Simulation summary

With LC-ωPBE, we obtain for Rb3K3Pd3SiC5 (space group P3) (dopants far apart) (remark: doubtful: it includes the strain energy of another functional's geometry) a pairwise interaction energy ΔE_int (positive = repulsive) of -0.378 eV. Calculations on CoSi31 (space group R3) (small pair separation) with r2SCAN (remark: doubtful) yield a pairwise interaction energy ΔE_int (positive = repulsive) of 0.410 eV.